{"compound": "H_i in low-density a-InGaZnO4 (ρ = 5.24 g/cm³)", "system": "model 2 (168 atoms/cell)", "method": "HSE06 (relaxed in HSE06)", "remark": "a learned potential made the glass; the activation energy is too high, to judge by measurements", "long-range migration barrier from the deepest site (charge +1) [eV]": 1.14}